With HSE06, we obtain for Li3SbSe4 (I-42m) a ρ_calc of 3.755 g cm⁻³, a mean nearest-neighbour (NN) spacing of 2.518 Å, a lattice constant a of 5.965 Å, a c lattice constant of 11.40 Å and a mean bond length at the Se site for 4-fold coordination of 2.546 Å.
Calculations on BaCu2Al (R-3m) with PBEsol+D3(BJ) yield an atomic volume of 21.1 Å³ per atom.